DFT results

HSE06 hybrid DFT gives the point defect Cl_O (site 2 of 3) in BaNbP₂O₈ in No. 12 (1 in every 24 substituted) a substitution energy of 3.68 eV.
HSE06+D3(BJ) predicts that the point defect Sb_Te in HfVS₂Te₂ in No. 10 (1 in every 8 substituted) (remark: doubtful: it includes the strain energy of another functional's geometry) has a substitution energy of 1.13 eV.
rev-vdW-DF2 gives the point defect Sb_Te (site 1 of 3) in NbW₃S₅Te₃ in No. 156 (1 in every 12 substituted) (remark: doubtful: it includes the strain energy of another functional's geometry) a substitution energy of 1.21 eV.
MACE-MPA-0 (machine-learned potential) predicts that the point defect S_Te (site 1 of 2) in tin ditelluride in No. 186 (1 in every 16 substituted) (remark: doubtful: it includes the strain energy of another functional's geometry) has a substitution energy of -0.15 eV.
HSE06 hybrid DFT predicts that the point defect Rb_Ba in BaMgAg₂In₂ in No. 12 (1 in every 4 substituted) (remark: doubtful: it includes the strain energy of another functional's geometry) has a substitution energy of 1.29 eV.
r2SCAN meta-GGA predicts that Nb substituting for V in VMo4 in R-3m (1 in 7) has a substitution energy of 0.18 eV.
PET-MAD-S 1.6 (machine-learned potential) predicts that the point defect F_N in Nb₂WCN₂ in No. 187 (1 in every 8 substituted) has a substitution energy of 0.93 eV.
SG4 gives the point defect Si_C in a sheet of Nb₂CSe₂ (1 in every 9 substituted) (remark: doubtful: it includes the strain energy of another functional's geometry) a substitution energy of 1.88 eV.
r2SCAN meta-GGA gives the point defect Ta_Nb in TiNbWAl₉ in No. 8 (1 in every 5 substituted) a substitution energy of 0.44 eV.
AM05 predicts that the point defect Pb_As in Pd₇CuAs₂ in No. 139 (1 in every 6 substituted) (remark: doubtful: it includes the strain energy of another functional's geometry) has a substitution energy of 1.15 eV.
MACE-MPA-0 (machine-learned potential) gives Sn substituting for Ge in Ag2ZnGeSe4 in I-4 (1 in 5) a substitution energy of -0.26 eV.
DFT-LDA predicts that the point defect As_Si in Ti₆Ge₂Si in No. 157 (1 in every 6 substituted) (remark: doubtful: it includes the strain energy of another functional's geometry) has a substitution energy of -0.80 eV.
r2SCAN+rVV10+SOC gives Cd substituting for Zn (site 2 of 2) in Zn3Sn2O7 in Cmc21 (1 in 12) (remark: doubtful: it includes the strain energy of another functional's geometry) a substitution energy of 0.82 eV.
HSE06 hybrid DFT gives the point defect Se_P in B8 aluminum monophosphide (1 in every 18 substituted) (remark: doubtful: it includes the strain energy of another functional's geometry) a substitution energy of -0.99 eV.
DFT (PBEsol) predicts that the point defect Li_Si in CsCl-type cobalt monosilicide in No. 221 (1 in every 16 substituted) (remark: doubtful) has a substitution energy of -1.07 eV.
r2SCAN meta-GGA predicts that W substituting for Zr in Co2ZrSi2 in I4/mmm (1 in 5) has a substitution energy of 3.48 eV.
vdW-DF3-opt2 predicts that the point defect Sn_Cu (site 1 of 2) in kesterite-type Cu₂ZnGeTe₄ (1 in every 10 substituted) (remark: doubtful: it includes the strain energy of another functional's geometry) has a substitution energy of 1.10 eV.
DFT (PBEsol) predicts that the point defect Cd_In in ordered In₀.₂Al₀.₈P in No. 119 (1 in every 5 substituted) has a substitution energy of 1.13 eV.
HSE06 hybrid DFT gives the point defect As_Si in thortveitite-type scandium pyrosilicate (1 in every 8 substituted) a substitution energy of 7.32 eV.
PET-OMAD-S (machine-learned potential) predicts that the point defect Cl_S in WSTe in No. 216 (1 in every 16 substituted) has a substitution energy of 0.42 eV.
r2SCAN meta-GGA predicts that the point defect Ni_Fe (site 1 of 2) in triiron tetraoxide in No. 38 (1 in every 18 substituted) has a substitution energy of 0.61 eV.
HSE06 hybrid DFT predicts that the point defect Ru_In in indium(II) telluride in No. 225 (1 in every 16 substituted) has a substitution energy of 0.30 eV.
TM gives the point defect Se_I (next to 1 Li and 2 Sc) in LiScI₄ in No. 12 (1 in every 24 substituted) (remark: doubtful: it includes the strain energy of another functional's geometry) a substitution energy of 1.59 eV.
PET-OMat-S (machine-learned potential) predicts that the point defect In_Ti (5-fold site) in HfTi₂GeO₈ in No. 8 (1 in every 6 substituted) has a substitution energy of 5.65 eV.